DFT results

Within HSE06 (relaxed in HSE06) + transition-state theory with r2SCAN prefactors, a doubly H-occupied O vacancy in amorphous InGaZnO₄ (mean over sites) (remark: a learned potential made the glass; not checked against measurements) is found to have a log10 of the lowest-barrier reaction rate (per second) from two H on metals to one H on metal and a hydroxyl at 100 °C in charge state 0 of -2.7 and a log10 of the lowest-barrier reaction rate (per second) from two H on metals to one H on metal and a hydroxyl at 250 °C in charge state 0 of 1.9.